Calculated properties

Compound, System, Theory, Remark, Oxygen K-edge absorption threshold shift ΔE relative to the same atom in the absence of the defect [eV], Change in oxygen K-edge X-ray absorption centroid energy from that of the same atom without the defect [eV]
reduced-density amorphous InGaZnO4 (ρ = 5.53 g cm⁻³), "O atom (neighbours In at 2.08 Å (which has 4 O), In at 2.18 Å (5 O), In at 2.28 Å (6 O), In at 2.33 Å (5 O); 2.65 Å from the defect) at an O vacancy (charge +2; the missing O was bonded to 3 In and 1 Ga; nearest metals In at 1.7 Å, Ga at 2.5 Å, In at 2.5 Å, In at 2.6 Å and Zn at 3.0 Å)", LAK with a full core hole on r²SCAN geometries, such values missed their lab check; a learned potential made the glass; includes a lasting rearrangement of the glass, 0.40, -0.12